Calculated properties

r2SCAN molecular dynamics predicts that one impact of a neutral 25 eV Br atom on bare Si(100) p(2x2) slab with tilted dimers (perpendicular incidence, nominal impact point 0.1 Å from the topmost Si, incidence axis 0.10 Å from Si in the top layer and 1.82 Å from Si 1.4 Å below that layer, Ts = 0 K, depth zero at the host's topmost atom and increasing into the bulk) (remark: one trajectory, not a mean) has a projectile depth at 1.1 fs of -3.96 Å, a projectile depth at 9.1 fs of -3.33 Å, a projectile depth at 17 fs of -2.70 Å, a projectile depth at 24.7 fs of -2.07 Å, a projectile depth at 33 fs of -1.45 Å and a projectile depth at 48 fs of -0.83 Å.